First-principles data

Calculations on La in dilute solid solution in In5 Pr1 Rh1 (P4/mmm) with DFT (r2SCAN) (remark: it replaces Pr; with a chemical potential of -2.47 eV for the replaced atom) yield a heat of solution from its element of -2.49 eV.

With DFT (r2SCAN), we obtain for S in dilute solid solution in B2 V3 (P4/mbm) (remark: it replaces B; with a chemical potential of -1.99 eV for the replaced atom) a heat of solution from its element of -1.62 eV.

With DFT (r2SCAN), we obtain for a dilute Cu solute in HfTi3N4 (Pm-3m) (remark: it replaces Ti; with a chemical potential of -2.13 eV for the replaced atom) a heat of solution from its element of 1.91 eV.

With DFT (r2SCAN), we obtain for Al in dilute solid solution in marcasite-type CoSe₂ (remark: it replaces Co; with a chemical potential of -1.01 eV for the replaced atom) a heat of solution from its element of -1.54 eV.

Calculations on a dilute Ag solute in RuO2 (P42/mnm) with DFT (r2SCAN) (remark: it replaces Ru; with a chemical potential of -1.38 eV for the replaced atom) yield a heat of solution from its element of 1.72 eV.

Calculations on a dilute Ti solute in Nb3Si (I-4) with DFT (r2SCAN) (remark: it replaces Nb; with a chemical potential of 0.0 eV for the replaced atom) yield a heat of solution from its element of -0.22 eV.

With DFT (r2SCAN), we obtain for Ta in dilute solid solution in Ge3 Si1 Ti2 (C222₁) (remark: it replaces Ti; with a chemical potential of -1.33 eV for the replaced atom) a heat of solution from its element of -0.93 eV.

Calculations on the dilute point defect Hf_Nb in WC-type NbN with DFT (r2SCAN) (remark: with a chemical potential of -1.63 eV for the replaced atom) yield a heat of solution from its element of -1.97 eV.

Calculations on Ga in dilute solid solution in Ir1 O2 (P4₂/mnm) with DFT (r2SCAN) (remark: it replaces Ir; with a chemical potential of -0.65 eV for the replaced atom) yield a heat of solution from its element of -3.29 eV.

Calculations on a dilute Ga solute in HfCoSi (Pnma) with DFT (r2SCAN) (remark: it replaces Si; with a chemical potential of -1.59 eV for the replaced atom) yield a heat of solution from its element of -0.50 eV.

With DFT (r2SCAN), we obtain for As in dilute solid solution in G-phase Zr₆Co₁₆Si₇ (remark: it replaces Si; with a chemical potential of -1.77 eV for the replaced atom) a heat of solution from its element of -1.18 eV.

Calculations on Au in dilute solid solution in L10 MnIr with DFT (r2SCAN) (remark: it replaces Ir; with a chemical potential of -0.66 eV for the replaced atom) yield a heat of solution from its element of -0.01 eV.

Calculations on Al in dilute solid solution in B3 V2 (Cmcm) with DFT (r2SCAN) (remark: it replaces V; with a chemical potential of -1.53 eV for the replaced atom) yield a heat of solution from its element of 0.52 eV.

Calculations on Si in dilute solid solution in Mg1 N6 Zr5 (C2/m) with DFT (r2SCAN) (remark: it replaces Zr; with a chemical potential of -2.88 eV for the replaced atom) yield a heat of solution from its element of 2.11 eV.

With DFT (r2SCAN), we obtain for a dilute Al solute in Pt7Cu (Fm-3m) (remark: it replaces Cu; with a chemical potential of -0.66 eV for the replaced atom) a heat of solution from its element of -2.96 eV.

With DFT (r2SCAN), we obtain for Si in dilute solid solution in Hf2 Pd1 Sb3 (P4̄m2) (remark: it replaces Pd; with a chemical potential of -1.09 eV for the replaced atom) a heat of solution from its element of -1.24 eV.

With DFT (r2SCAN), we obtain for Ir in dilute solid solution in fct FePt (remark: it replaces Pt; with a chemical potential of -0.61 eV for the replaced atom) a heat of solution from its element of 0.02 eV.

With DFT (r2SCAN), we obtain for Co in dilute solid solution in Ca5 Ir3 O12 (P6̄2m) (remark: it replaces Ir; with a chemical potential of -1.1 eV for the replaced atom) a heat of solution from its element of -1.41 eV.

With DFT (r2SCAN), we obtain for Ga in dilute solid solution in La1 Rh3 Si2 (Imma) (remark: it replaces Si; with a chemical potential of -2.19 eV for the replaced atom) a heat of solution from its element of -1.58 eV.

With r2SCAN+rVV10, we obtain for a dilute La solute in MoTe2 (P21/m) (remark: it replaces Mo; with a chemical potential of -0.87 eV for the replaced atom) a heat of solution from its element of -1.50 eV.

With DFT (r2SCAN), we obtain for Ru in dilute solid solution in Mo2 N1 (I4₁/amd) (remark: it replaces Mo; with a chemical potential of 0.0 eV for the replaced atom) a heat of solution from its element of 0.86 eV.

Calculations on Ti in dilute solid solution in epsilon-Ag₃Sn with DFT (r2SCAN) (remark: it replaces Ag; with a chemical potential of 0.0 eV for the replaced atom) yield a heat of solution from its element of 0.07 eV.

With DFT (r2SCAN), we obtain for a dilute Mg solute in Ce3In (Pm-3m) (remark: it replaces In; with a chemical potential of -1.36 eV for the replaced atom) a heat of solution from its element of 0.25 eV.

With DFT (r2SCAN), we obtain for V in dilute solid solution in Si4 Zr5 (P4₁2₁2) (remark: it replaces Zr; with a chemical potential of -0.72 eV for the replaced atom) a heat of solution from its element of -0.05 eV.

Calculations on Sr in dilute solid solution in 1T-VSe₂ (P3̄m1) with r2SCAN+rVV10 (remark: it replaces Se; with a chemical potential of -0.01 eV for the replaced atom) yield a heat of solution from its element of -3.11 eV.

Calculations on Pt in dilute solid solution in C54-TiSi₂ with DFT (r2SCAN) (remark: it replaces Ti; with a chemical potential of -1.59 eV for the replaced atom) yield a heat of solution from its element of -0.37 eV.

With DFT (r2SCAN), we obtain for Si in dilute solid solution in fct CoPt (remark: it replaces Co; with a chemical potential of -0.1 eV for the replaced atom) a heat of solution from its element of -1.23 eV.

With DFT (r2SCAN), we obtain for Mn in dilute solid solution in L10 NiCu (remark: it replaces Cu; with a chemical potential of 0.0 eV for the replaced atom) a heat of solution from its element of -0.78 eV.

Calculations on Zr in dilute solid solution in B1 La1 N1 Ni1 (P4/nmm) with DFT (r2SCAN) (remark: it replaces La; with a chemical potential of -0.74 eV for the replaced atom) yield a heat of solution from its element of -0.16 eV.

Calculations on Sn in dilute solid solution in Ba1 Mo6 S8 (R3̄) with DFT (r2SCAN) (remark: it replaces Ba; with a chemical potential of -4.17 eV for the replaced atom) yield a heat of solution from its element of 0.68 eV.

With DFT (r2SCAN), we obtain for a dilute Si solute in FeNi3 (I4/mmm) (remark: it replaces Fe; with a chemical potential of -0.24 eV for the replaced atom) a heat of solution from its element of -1.13 eV.

With DFT (r2SCAN), we obtain for Al in dilute solid solution in B9 N1 Sc1 (R3̄m) (remark: it replaces Sc; with a chemical potential of -3.3 eV for the replaced atom) a heat of solution from its element of 0.36 eV.